1. B2 Mo1 Sc1 (space group Amm2): DFT-PBEsol lowest optical phonon at the zone centre (negative if imaginary) 262.8 cm⁻¹, electron-phonon coupling constant λ 0.287, electrons' mean free path at 300 K 8.730 nm
2. Al3 Rh4 Ti1 (space group P4/mmm), in the unit cell of Mg$_{3}$TiRh$_{4}$: DFT-r2SCAN lowest optical phonon at the zone centre (negative if imaginary) 112.8 cm⁻¹
3. BaO3 (space group Aea2), at 5 GPa: DFT-HSE06 lowest optical phonon at the zone centre (negative if imaginary) 27.73 cm⁻¹
4. Al2 In1 Ir2 Ni1 Ti3 (space group Amm2): DFT-PBEsol lowest optical phonon at the zone centre (negative if imaginary) 92.95 cm⁻¹
5. lanthanum indate (space group P6$_{3}$/mmc): MACE-MPA-0 (machine-learned potential) lowest optical phonon at the zone centre (negative if imaginary) 62.88 cm⁻¹
6. tetragonal Mn$_{3}$Ga: PET-OMat-S (machine-learned potential) lowest optical phonon at the zone centre (negative if imaginary) 191.9 cm⁻¹
7. Ag2 As1 P1 Sr2 (space group P-6m2): PET-OMat-S (machine-learned potential) lowest optical phonon at the zone centre (negative if imaginary) 59.78 cm⁻¹
8. P3 Y2 Zr1 (space group I4/mmm), -0.5% (001) biaxial strain: DFT-HSE06 lowest optical phonon at the zone centre (negative if imaginary) 106.5 cm⁻¹